Ru2NiAl3 [P4/mmm], using the Ru2RhAl3 cell parameters by PET-OMat-S (machine-learned potential) (remark: without LO-TO splitting) → top zone-centre optical mode 311 cm⁻¹
MgYNO [Pmc21] by DFT-PBEsol (remark: without LO-TO splitting) → top zone-centre optical mode 527 cm⁻¹